Simulation summary

According to rev-vdW-DF2, the reaction CH3OH* → CH2OH* + H* on Sc/Si-terminated ScSi(010) (axes c < a < b) (remark: not checked against measurements) has a reaction energy (each species adsorbed separately) of -0.02 eV.
According to r2SCAN+rVV10//rev-vdW-DF2, the surface reaction AlH₂(N(CH₃)₃)(ads) → AlH₂(ads) + N(CH₃)₃(ads) on Pt(111) (remark: this method puts whole depositions too far uphill; a pose with a barely broken bond is lower; a bond is so stretched that an adsorbate may be little more than its pieces) has a reaction energy (each species adsorbed separately) of -3.65 eV.
According to r2SCAN+rVV10//rev-vdW-DF2, *NH₂NH → *NHNH + *H over Ir(100) (remark: not checked against measurements) has a reaction energy (each species adsorbed separately) of -0.95 eV.
At the rev-vdW-DF2//r2SCAN+rVV10 level, the reaction O-H* + Zr(NMe2)4 → O-Zr(NMe2)3* + HNMe2 (first ligand exchange) on hydroxylated anatase TiO₂(001) (4.7 terminal OH nm⁻²) (1.28 nm² supercell) (remark: not checked against measurements) shows a reaction energy (from the separated reactants to the separated products, at the best site found) of -1.54 eV.
According to optB88-vdW//rev-vdW-DF2, the dissociation of adsorbed CHNH₂ into adsorbed NH₂ and CH on the Al-terminated Ni₂Al₃(10-11) surface (remark: not checked against measurements) has a reaction energy (each species adsorbed separately) of -2.09 eV.
According to RPBE//rev-vdW-DF2, the reaction O2* → 2 O* on Al/Cu-terminated θ-CuAl2(101) (remark: not checked against measurements) has a reaction energy (each species adsorbed separately) of -4.46 eV.
At the RPBE//rev-vdW-DF2 level, the reaction CH3OH* → CH2OH* + H* on Mo(321) precovered with 7.2 Cl per nm² (1.11 nm² cell) (remark: not checked against measurements) shows a reaction energy (each species adsorbed separately) of 0.43 eV.
At the r2SCAN+rVV10 level, the ligand transfer O* + BBr3 → O-BBr2* + Br*, which hands Br to a top Y atom (originally bonded to 5 O) on clean (111) surface of bixbyite Y₂O₃ (1.94 nm² supercell) (remark: not checked against measurements; the ligand ends on another atom) shows a reaction energy (from the separated reactants to the product, at the best site found) of -4.46 eV.